Calculations on an O atom (bonded to 1 In, 1 Ga and 1 Zn; 2.82 Å from the defect) at an O vacancy holding one H (charge +1; as H on metal; the missing O was bonded to 3 In; nearest metals In at 2.1 Å, In at 2.1 Å, In at 2.2 Å, Zn at 2.9 Å and Ga at 3.4 Å) in a-InGaZnO4 cooled at a rate of 3 × 10¹² K/s with r2SCAN (remark: not checked against measurements; a learned potential made the glass; without the cell's charged background, about 0.2 eV higher per unit of positive charge; with the core hole its sign may differ) yield an initial-state O 1s core-level shift (CLS) from the mean O binding energy in the defect-free film of -0.06 eV and an O 1s binding energy shift in the initial-state approximation, relative to the same atom without the defect of 0.34 eV.